Within r2SCAN, wurtzite magnesium selenide in P6₃mc (-4.5% biaxial strain in the (10-10) plane, other dimensions held) (remark: without LO-TO splitting) is found to have a highest-frequency Γ mode without LO–TO splitting of 327 cm⁻¹. Within HSE06, La₂GeSi in Pmc2₁ is found to have a DOS within ~0.2 eV of EF of 0.695 states/eV per atom. trigonal dititanium carbide in R3̄m was studied in HSE06 (remark: doubtful: it includes the strain energy of another functional's geometry), where its heat of formation equals -0.8 eV/atom. Within PET-OMAD-S (machine-learned potential), Tl₂PtCl₆ (thallium hexachloroplatinate) in Fm3̄m is found to have a heat of formation of -0.8 eV/atom. Within PBEsol, Ag₂AuIn intermetallic in F4̄3m (remark: doubtful) is found to have a mean carrier speed at the Fermi energy of 13.21 10⁵ m/s. Ba2SrMg in P4/mmm was studied in r2SCAN, where its product of resistivity and electron mean free path in the ab plane equals 25.79 10⁻¹⁶ Ω m² and its c-axis resistivity scaling figure of merit (ρ0λ) equals 30.34 10⁻¹⁶ Ω m². Within PBEsol, Ca₂ScNbO₆ (calcium scandium niobium oxide) in Fm3̄m (remark: doubtful) is found to have a harmonic average of the effective mass of holes over crystal directions of 1.257 mₑ. GaAlN2 in R3m was studied in HSE06, where its calculated band-gap energy equals 3.9 eV. Fr₄Au₄Se₃S in Imm2 was studied in DD-RSH-CAM+SOC, where its calculated band-gap energy equals 3.2 eV. HfSeH₂ in Pmn2₁ (+1% uniaxial strain along [100]) was studied in r2SCAN, where its lowest zone-center optical phonon frequency (negative if imaginary) equals 70.29 cm⁻¹. CrCu₈ intermetallic in I4/mmm was studied in MACE-MPA-0 (machine-learned potential), where its c44 equals 78.31 GPa, its Poisson's ratio (Hill) equals 0.353, its polycrystalline longitudinal sound velocity equals 4.676 km/s, its aggregate shear-wave velocity VS equals 2.231 km/s and its elastic Debye temperature θD equals 322.9 K. Within PBEsol, CdGa intermetallic in P6̄m2 (on the lattice of MgGa) is found to have a calculated band-gap energy of 0.0 eV.